DFT results

RhMnNi<sub>2</sub>Se<sub>8</sub> (space group C2/m, monoclinic) by DFT (PBEsol) (remark: not the ground state) -> D(E) averaged from about 0.4 eV below to about 0.4 eV above E<sub>F</sub> 0.471 states/eV per atom, electron spin polarization in an energy window around E<sub>F</sub> -4.25 %, max. atomic spin moment m<sub>s</sub> 3.231 μ_B
(101)-oriented Sc<sub>2</sub>PdCu<sub>2</sub> surface (space group I4/mmm, tetragonal), film thickness 9.6 Å by DFT (PBEsol) -> γ<sub>surf</sub> 1.90 J m⁻²
RbLiH<sub>2</sub>Cl<sub>4</sub> (space group I222, orthorhombic) by TASK -> harmonic mean of the directional hole effective masses 2.028 m0
CaHf<sub>4</sub>S<sub>8</sub> (space group R-3m, rhombohedral), titanium substituting for hafnium (site 1 of 2), on 1 of 8 sublattice sites by DFT (PBEsol) -> D(E) averaged from about 0.4 eV below to about 0.4 eV above E<sub>F</sub> 0.327 states/eV per atom
LaY<sub>5</sub>P<sub>6</sub> (space group C2/m, monoclinic) by PET-MAD-S 1.6 (machine-learned potential) -> bulk modulus 79 GPa
La<sub>2</sub>AsSe (space group P4/mmm, tetragonal), tellurium substituting for selenium, on 1 of 8 sublattice sites by r2SCAN meta-GGA -> lattice parameter along the a axis 4.368 Å, lattice parameter c 6.167 Å, average bond length at the dopant site (6 nearest neighbors) 3.169 Å, relative change in volume per atom 1.225 %
ScTi<sub>4</sub>Rh<sub>5</sub> (space group P4/mmm, tetragonal) by AM05 -> D(E) averaged from about 0.4 eV below to about 0.4 eV above E<sub>F</sub> 1.091 states/eV per atom
Ti<sub>2</sub>Nb<sub>3</sub>CN<sub>4</sub> (space group P-6m2, hexagonal), neutral niobium vacancy (site 2 of 2), 40-atom simulation cell by HSE06 hybrid DFT -> D(E) averaged from about 0.4 eV below to about 0.4 eV above E<sub>F</sub> 0.291 states/eV per atom